When an In atom (bonded to 4 O at 2.04 to 2.11 Å) in a-InGaZnO4 (low density, 5.53 g/cc) (defect-free, melt-quenched sample 6) is calculated with HSE06 on r²SCAN geometries (remark: such values missed their lab check, which had only other elements; a learned potential made the glass), the QCC C_Q for In-115 is -200 MHz. When an In atom (bonded to 5 O; 3.78 Å from the defect) at an O vacancy holding one H (charge -1; as H on metal; the missing O was bonded to 2 In and 1 Ga; nearest metals In at 1.4 Å, In at 1.8 Å, Ga at 2.3 Å, Zn at 3.4 Å and Zn at 3.4 Å) in amorphous oxide with a metal composition of In:Ga:Zn = 1:3:2 is calculated with LAK on r²SCAN geometries (remark: such values missed their lab check, which had only other elements; a learned potential made the glass; metals trap two of the electrons, and in HSE06 such forms are almost never as stable as charge +1), the QCC C_Q for In-115 is 221 MHz. When an In atom (bonded to 5 O; 3.64 Å from the defect) at an O vacancy holding one H (charge +1; as H on metal; the missing O was bonded to 4 In; nearest metals In at 2.1 Å, In at 2.2 Å, In at 2.3 Å, Ga at 3.3 Å and In at 3.6 Å) in amorphous In-Ga oxide (In:Ga = 1:2) is calculated with HSE06 on r²SCAN geometries (remark: such values missed their lab check, which had only other elements; a learned potential made the glass), the QCC C_Q for In-115 is 123 MHz. We ran LAK on r²SCAN geometries on an In atom (bonded to 7 O; 2.66 Å from the defect) at an O vacancy holding two H (charge +2; as one H on metal and a hydroxyl; the missing O was bonded to 4 In; nearest metals In at 2.1 Å, In at 2.2 Å, In at 2.3 Å, In at 2.6 Å and In at 3.6 Å) in amorphous In-Ga oxide (In:Ga = 2:1) (remark: such values missed their lab check, which had only other elements; a learned potential made the glass; the sign means little, as η is near 1) and found that its QCC C_Q for In-115 is -284 MHz. When an In atom (bonded to 6 O at 2.12 to 2.45 Å) in amorphous In-Ga oxide (In:Ga = 3:1) (defect-free, quenched sample 2) is calculated with HSE06 on r²SCAN geometries (remark: such values missed their lab check, which had only other elements; a learned potential made the glass), the QCC C_Q for In-115 is -158 MHz. We ran LAK on r²SCAN geometries on an In atom (bonded to 5 O at 2.08 to 2.23 Å) (the lower in coupling of 2 such) in a-In2O3 (defect-free, melt-quenched sample 2) (remark: such values missed their lab check, which had only other elements; a learned potential made the glass) and found that its QCC C_Q for In-115 is -204 MHz. We ran DFT (r2SCAN) on an In atom (neighbours O at 2.05, 2.06, 2.14, 2.14 and 2.20 Å; nearest metal In at 3.23 Å; 2.59 Å from the defect) at an O vacancy (charge +2; the missing O was bonded to 3 In; nearest metals In at 2.1 Å, In at 2.2 Å, In at 2.6 Å, In at 2.7 Å and Zn at 3.6 Å) in amorphous oxide with a metal composition of In:Ga:Zn = 3:1:2 (remark: such values missed their lab check, which had only other elements; a learned potential made the glass) and found that its QCC C_Q for In-115 is 251 MHz and its electric field gradient asymmetry parameter is 0.16. We ran DFT (r2SCAN) on an In atom (bonded to 5 O at 2.07 to 2.24 Å) in amorphous In-Zn mixed oxide with a molar In-to-Zn ratio of 5:1 (defect-free, melt-quenched sample 2) (remark: such values missed their lab check, which had only other elements; a learned potential made the glass) and found that its QCC C_Q for In-115 is 380 MHz and its electric field gradient asymmetry parameter is 0.23. When an In atom (bonded to 5 O at 2.07 to 2.32 Å) (the lower in coupling of 2 such) in amorphous oxide with a metal composition of In:Ga:Zn = 2:1:1 (defect-free, melt-quenched sample 7) is calculated with DFT (r2SCAN) (remark: such values missed their lab check, which had only other elements; a learned potential made the glass; the sign means little, as η is near 1), the QCC C_Q for In-115 is -169 MHz and the electric field gradient asymmetry parameter is 0.93. When an In atom (bonded to 5 O; 3.27 Å from the defect) at interstitial H (charge -1; as H on metal; nearest metals In at 2.0 Å, In at 2.0 Å, In at 2.5 Å, In at 3.0 Å and Zn at 3.1 Å) in amorphous oxide with a metal composition of In:Ga:Zn = 10:1:1 is calculated with DFT (r2SCAN) (remark: such values missed their lab check, which had only other elements; a learned potential made the glass; usually not the lowest form at this charge; the sign means little, as η is near 1), the QCC C_Q for In-115 is 207 MHz and the electric field gradient asymmetry parameter is 0.94. We ran LAK on r²SCAN geometries on an In atom (bonded to 4 O at 2.02 to 2.18 Å) in amorphous In-Ga-Zn oxide (In:Ga:Zn = 5:1:3) (defect-free, quenched sample 3) (remark: such values missed their lab check, which had only other elements; a learned potential made the glass) and found that its QCC C_Q for In-115 is -283 MHz. When an In atom (bonded to 5 O at 2.07 to 2.33 Å) in amorphous In-Ga-Zn oxide (In:Ga:Zn = 2:2:1) (defect-free, quenched sample 6) is calculated with LAK on r²SCAN geometries (remark: such values missed their lab check, which had only other elements; a learned potential made the glass), the QCC C_Q for In-115 is -70 MHz.